Simulation summary

amorphous 5:1:6 indium-gallium-zinc oxide, H atom (neighbours Zn at 1.86 Å (which has 3 O), In at 2.02 Å (5 O), In at 2.02 Å (2 O); nearest O at 2.70 and 2.71 Å) at an O vacancy holding one H (charge 0; as H on metal; the missing O was bonded to 2 In and 2 Zn; nearest metals In at 1.6 Å, In at 2.1 Å, Zn at 2.3 Å, Zn at 3.1 Å and Zn at 3.5 Å)
functional: LAK on r2SCAN geometries
remark: not checked against measurements; a learned potential made the glass; it may ionize in a larger cell; this form is never the stable one in HSE06
isotropic ¹H hyperfine coupling: 126 MHz
principal ¹H hyperfine value (smallest in size): 121 MHz
principal ¹H hyperfine value (middle in size): 123 MHz
principal ¹H hyperfine value (largest in size): 133 MHz

amorphous In-Ga-Zn oxide (In:Ga:Zn = 2:3:1), H atom (neighbours Ga at 1.53 Å (which has 3 O); nearest O at 2.33 and 2.36 Å) at an O vacancy holding one H (charge 0; as H on metal; the missing O was bonded to 2 In and 2 Ga; nearest metals Ga at 2.0 Å, In at 2.1 Å, Ga at 2.2 Å, In at 2.2 Å and Zn at 3.4 Å)
functional: r2SCAN
remark: not checked against measurements; a learned potential made the glass; it may ionize in a larger cell; this form is never the stable one in HSE06
isotropic ¹H hyperfine coupling: 65.6 MHz
principal ¹H hyperfine value (smallest in size): 62.8 MHz
principal ¹H hyperfine value (middle in size): 64.7 MHz
principal ¹H hyperfine value (largest in size): 69.4 MHz

Ga2O3 with an amorphous structure, H atom (neighbours Ga at 1.56 Å (which has 3 O), Ga at 2.17 Å (5 O); nearest O at 2.47 and 2.60 Å) at an O vacancy holding one H (charge 0; as H on metal; the missing O was bonded to 4 Ga; nearest metals Ga at 1.7 Å, Ga at 2.2 Å, Ga at 2.2 Å, Ga at 2.3 Å and Ga at 3.4 Å)
functional: r2SCAN
remark: not checked against measurements; a learned potential made the glass; this form is never the stable one in HSE06
isotropic ¹H hyperfine coupling: 42.1 MHz
principal ¹H hyperfine value (smallest in size): 35.4 MHz
principal ¹H hyperfine value (middle in size): 36.1 MHz
principal ¹H hyperfine value (largest in size): 54.7 MHz

amorphous In-Ga oxide (In:Ga = 1:1), H atom (neighbours Ga at 1.64 Å (which has 4 O), In at 2.14 Å (5 O); nearest O at 2.49 and 2.56 Å) at an O vacancy with one H 3.2 Å away (charge 0; as H on metal; the missing O was bonded to 1 In and 2 Ga; the metals nearest to the vacant site are In at 1.6 Å, Ga at 2.0 Å, Ga at 2.7 Å, Ga at 3.5 Å and In at 3.7 Å)
functional: LAK on r2SCAN geometries
remark: not checked against measurements; a learned potential made the glass; this form is never the stable one in HSE06
isotropic ¹H hyperfine coupling: 13.8 MHz
principal ¹H hyperfine value (smallest in size): 11.9 MHz
principal ¹H hyperfine value (middle in size): 12.6 MHz
principal ¹H hyperfine value (largest in size): 17.0 MHz

amorphous 2:1:2 indium-gallium-zinc oxide, H atom (neighbours Ga at 1.68 Å (which has 4 O), Ga at 1.89 Å (4 O); nearest O at 2.56 and 2.60 Å) at an O vacancy holding one H (charge 0; as H on metal; the missing O was bonded to 2 In and 1 Ga; nearest metals Ga at 1.6 Å, In at 1.7 Å, Ga at 3.3 Å, In at 3.4 Å and Zn at 3.5 Å)
functional: HSE06 on r2SCAN geometries
remark: not checked against measurements; a learned potential made the glass; it may ionize in a larger cell; this form is never the stable one in HSE06
isotropic ¹H hyperfine coupling: 86 MHz
principal ¹H hyperfine value (smallest in size): 82.0 MHz
principal ¹H hyperfine value (middle in size): 82.0 MHz
principal ¹H hyperfine value (largest in size): 93.0 MHz

non-crystalline Ga-Zn oxide of metal composition Ga:Zn = 2:1, H that isn't a hydroxyl's at an O vacancy holding one H (charge 0; with one electron trapped on metals)
functional: r2SCAN
remark: not checked against measurements; a learned potential made the glass; such forms are almost never the stable ones; some sites may ionize in a larger cell; some sites aren't minima in HSE06
isotropic ¹H hyperfine coupling (mean over the 14 sites where it's bonded to 1 Ga and 1 Zn): 55 MHz

a-InGaZnO4 (cooling rate 270 K/ps), H that isn't a hydroxyl's at an O vacancy holding one H (charge 0; with one electron trapped on metals)
functional: LAK on r2SCAN geometries
remark: not checked against measurements; a learned potential made the glass; such forms are almost never the stable ones; some sites may ionize in a larger cell; some sites aren't minima in HSE06; some sites have a separate and much higher structure than the next lower charge's
isotropic ¹H hyperfine coupling (mean over the 4 sites where it's bonded to 2 Zn): 38 MHz

amorphous 1:2:1 indium-gallium-zinc oxide, H atom (neighbours Ga at 1.56 Å (which has 3 O); nearest O at 2.73 and 2.87 Å) at an O vacancy holding one H (charge 0; as H on metal; the missing O was bonded to 1 In and 2 Ga; nearest metals Ga at 1.8 Å, Ga at 2.3 Å, Ga at 3.1 Å, In at 3.4 Å and Ga at 3.5 Å)
functional: LAK on r2SCAN geometries
remark: not checked against measurements; a learned potential made the glass; this form is never the stable one in HSE06
isotropic ¹H hyperfine coupling: 14.7 MHz
principal ¹H hyperfine value (smallest in size): 12.3 MHz
principal ¹H hyperfine value (middle in size): 12.6 MHz
principal ¹H hyperfine value (largest in size): 19.3 MHz